| Crystal | Space group | Method | Mean electron mass [electron masses] |
|---|---|---|---|
| V2NpKO8 | C2/m | r2SCAN | 1.90 |
| CaPb2SnSe4 | P2/m | r²SCAN+rVV10 | 0.14 |
| U4Sr3N9 | R3 | r2SCAN | 13.00 |
| C10H9NO5S | P-1 | r²SCAN+rVV10 | 7.10 |
| CaGe2P2 | P42mc | r2SCAN | 0.43 |
| bismuth(III) fluoride (BiF3) | Pnma | r2SCAN | 3.00 |
| MnSn2SbSe5 | Cmc21 | r²SCAN+rVV10 | 0.47 |
| Hg2NaO2I | P6222 | r2SCAN | 0.45 |
| CrAuS2 | R-3m | r2SCAN | 0.65 |
| Rh2Sr3O6 | R-3c | r2SCAN | 2.40 |
| MgEr2Se4 | Fd-3m | r²SCAN+rVV10 | 0.40 |
| GeHSe | Immm | r²SCAN+rVV10 | 0.20 |
| Tb(SeO3)F | P21/m | r2SCAN | 1.90 |
| C8H18N3S3V | P21 | r²SCAN+rVV10 | 17.00 |
| LaTiSiO5 | C2/c | r²SCAN+U | 2.10 |
| La2I3Cl3 | P-6 | r²SCAN+rVV10 | 5.20 |
| BiBa3N2 | Cmcm | r²SCAN+rVV10 | 0.55 |
| NaClF4 | I-4m2 | r2SCAN | 2.10 |
| ScBiBa2O5 | Cmc21 | r2SCAN | 1.00 |
| hexagonal K3Bi | P63/mmc | r²SCAN+rVV10 | 0.12 |
| RaGaAtO6 | P312 | r2SCAN | 0.62 |
| Rb2TlBr5 | I4mm | r²SCAN+rVV10 | 0.44 |
| C8H6O4S2W | P-1 | r²SCAN+rVV10 | 6.10 |
| GeSi15 | P-1 | r2SCAN | 0.29 |
| silver copper selenide (AgCuSe) | Cm | r2SCAN | 0.29 |
| GaCaBa2Te5 | Cmc21 | r²SCAN+rVV10 | 0.73 |
| Al2SnO7B2 | R32 | r2SCAN | 2.00 |
| ZnLi10P4S16 | P1 | r2SCAN | 1.20 |
| BaFe3P3O12 | Imma | r²SCAN+U | 20.00 |
| FeK5O4 | Pbca | r²SCAN+U | 0.54 |
| Hg3K2Ge2S8 | Aea2 | r²SCAN+rVV10 | 0.41 |
| PtK3HS2O6Cl2 | Cmc21 | r2SCAN | 1.40 |